Computed values

With r²SCAN+rVV10, we obtain for a loss peak (mostly the O-H stretch of OH bonded to Si) in the infrared difference spectrum (after less before, reacting groups only, field normal to the surface, 20 cm-1 line width) of the step O-SiMe3* + AlMe2(OiPr) → O-AlMe(OiPr)* + SiMe4 (earlier: SiMe3(NMe2) binds at O-H and loses NMe2 as HNMe2) on α-cristobalite SiO2(101) with a single-silanol density of 4.9 nm⁻² (1.6 nm² cell) (remark: such values missed their lab check in r2SCAN+rVV10; the product may have lower forms) a harmonic frequency ω of 3783 1/cm.